{"formula": "isolated neutral Se–Tl atom pair", "case": "lowest state found, E(AB) − E(A) − E(B)", "xc": "scalar-relativistic LDA", "remark": "not checked against measurements", "energy relative to the separated atoms at R = 0.35 Å [eV]": 9426.6, "energy relative to the separated atoms at R = 0.4 Å [eV]": 6506.5, "energy relative to the separated atoms at R = 0.45 Å [eV]": 4592.9, "energy relative to the separated atoms at R = 0.5 Å [eV]": 3269.6, "energy relative to the separated atoms at R = 0.6 Å [eV]": 1742.0, "energy relative to the separated atoms at R = 0.7 Å [eV]": 1004.7}
{"formula": "isolated neutral V–Ga atom pair", "case": "lowest state found, E(AB) − E(A) − E(B)", "xc": "scalar-relativistic LDA", "remark": "not checked against measurements", "energy relative to the separated atoms at R = 0.6 Å [eV]": 636.1, "energy relative to the separated atoms at R = 0.7 Å [eV]": 370.3, "energy relative to the separated atoms at R = 0.8 Å [eV]": 229.2, "energy relative to the separated atoms at R = 0.9 Å [eV]": 145.6, "energy relative to the separated atoms at R = 1 Å [eV]": 91.71, "energy relative to the separated atoms at R = 1.1 Å [eV]": 57.40}